Calculated properties

B2IrTi2 [P4/mbm]; SevenNet-0 (machine-learned potential) (remark: doubtful: it relaxed to a cell whose proportions differ from the given one's by over 8%; without LO-TO splitting); top optical phonon: 604 cm-1
LaO8Ta2Y [P2]; r2SCAN+D3(BJ) (remark: doubtful: it includes the strain energy of another functional's geometry); energy of formation: -3.6 eV/atom
L12 GeNi3 [Pm-3m]; HISS; density of states within about 0.4 eV of the Fermi level: 0.418 states/eV per atom
In2Li2Se3Te [C2]; PET-MAD-S 1.6 (machine-learned potential); lowest optical phonon at the zone centre (negative if imaginary): 58.14 cm⁻¹
In4NP2As [Cm]; DFT (PBEsol); elastic Debye temperature: 280.9 K
KScSe2 [P-3m1]; GW (G₀W₀@HSE06); computed smallest direct gap: 3.648 eV
TiSn2S6 [P-31m]; r2SCAN+D3(BJ); energy of formation: -0.9 eV/atom
alpha-Ta2C [P-3m1]; BEEF-vdW; lowest optical phonon at the zone centre (negative if imaginary): 122.5 cm⁻¹